{"formula": "ordered Sn₀.₅Ge₀.₁Si₀.₄", "sg": "Imm2", "case": "(001) in-plane biaxial strain of -3%", "xc": "LDA", "strain-induced change in total energy [meV atom⁻¹]": 17.11, "average in-plane normal stress (+ tensile, − compressive) [GPa]": -3.499}
{"formula": "PtNiSi₂", "sg": "Pmn2₁", "case": "(001) in-plane biaxial strain of -3%", "xc": "PET-MAD-S 1.6 (machine-learned potential)", "strain-induced change in total energy [meV atom⁻¹]": 19.07, "average in-plane normal stress (+ tensile, − compressive) [GPa]": -7.818}
{"formula": "ordered Si₀.₅Ge₀.₅C", "sg": "P6̄m2", "case": "(101̄0) in-plane biaxial strain of -2.25%", "xc": "rev-vdW-DF2", "strain-induced change in total energy [meV atom⁻¹]": 11.16, "average in-plane normal stress (+ tensile, − compressive) [GPa]": -5.372}
{"formula": "ZrW₃TiC₅", "sg": "R3m", "case": "+2.4% biaxial strain in (0001), no Poisson relaxation", "xc": "GGA-PBEsol", "remark": "doubtful", "strain-induced change in total energy [meV atom⁻¹]": 26.28}
{"formula": "MoNbN₂", "sg": "P6̄m2", "case": "+0.8% uniaxial strain parallel to [0001]", "xc": "PET-OMat-S (machine-learned potential)", "strain-induced change in total energy [meV atom⁻¹]": 0.794, "longitudinal stress in uniaxial tension (+) or compression (−) [GPa]": 3.056}
{"formula": "PdPt₂Co₃O₆", "sg": "C2/m", "case": "(001) in-plane biaxial strain of -2.4%", "xc": "PET-OMat-S (machine-learned potential)", "strain-induced change in total energy [meV atom⁻¹]": 14.21, "average in-plane normal stress (+ tensile, − compressive) [GPa]": -9.467}
{"formula": "W2MoO9", "sg": "P-3m1", "case": "+1.6% uniaxial strain along [0001]", "xc": "GGA-PBEsol", "strain-induced change in total energy [meV atom⁻¹]": 1.926, "longitudinal stress in uniaxial tension (+) or compression (−) [GPa]": 3.010}
{"formula": "lanthanum lutetium oxide", "sg": "P3m1", "case": "+2% uniaxial strain parallel to [0001]", "xc": "SevenNet-l3i5 (machine-learned potential)", "strain-induced change in total energy [meV atom⁻¹]": 1.907, "longitudinal stress in uniaxial tension (+) or compression (−) [GPa]": 2.068}
{"formula": "PbSi3C4", "sg": "P3m1", "case": "+1.5% uniaxial strain along [11-20]", "xc": "GGA-PBEsol", "strain-induced change in total energy [meV atom⁻¹]": 2.802, "longitudinal stress in uniaxial tension (+) or compression (−) [GPa]": 4.972}
{"formula": "ordered W₀.₂₅Mo₀.₇₅Se₂", "sg": "P6̄m2", "case": "+1.5% biaxial strain in (0001), no Poisson relaxation", "xc": "rev-vdW-DF2", "strain-induced change in total energy [meV atom⁻¹]": 5.838, "average in-plane normal stress (+ tensile, − compressive) [GPa]": 3.109}
{"formula": "Zr₂TiN₃", "sg": "P3̄m1", "case": "(0001) in-plane biaxial strain of -0.5%", "xc": "MACE-MPA-0 (machine-learned potential)", "strain-induced change in total energy [meV atom⁻¹]": 0.757, "average in-plane normal stress (+ tensile, − compressive) [GPa]": -2.136}
{"formula": "tetragonal InTe", "sg": "I4/mcm", "case": "+4.5% shear strain between [001] and [100]", "xc": "SevenNet-0 (machine-learned potential)", "strain-induced change in total energy [meV atom⁻¹]": 0.370, "shearing stress (τ) [GPa]": 0.136}